{"formula": "α-quartz SiO2(0001) with 9.7 geminal silanols per nm²", "case": "etch step (*O)2SiF2 + Cl2(g) → (*O)SiClF2 + *OCl (Cl2 breaking the Si-O back bond), 1.44 nm² cell", "xc": "rev-vdW-DF2//r²SCAN+rVV10", "remark": "r2SCAN+rVV10 missed its lab check on barriers; a lower path may exist", "forward barrier from the adsorbed state [eV]": 2.57, "ΔE‡ measured from the separated reactants [eV]": 2.25, "overall forward barrier (maximum energy rise between any two states in reaction order) [eV]": 2.57}
{"formula": "Cl-covered Si(111)", "case": "reaction SiH3(g) + Cl* → SiH3Cl(g) (abstraction by a radical) at a surface Si atom, 1.15 nm² cell", "xc": "HSE06-D3(BJ)//r²SCAN+rVV10", "remark": "r2SCAN+rVV10 missed its lab check on barriers; a barrierless path may exist", "forward barrier from the adsorbed state [eV]": 0.18, "E(TS) − E(separated reactants) [eV]": -0.02, "reverse barrier from the adsorbed products [eV]": 0.89, "largest energy rise from any state to any later state along the reaction coordinate, including product desorption [eV]": 0.38}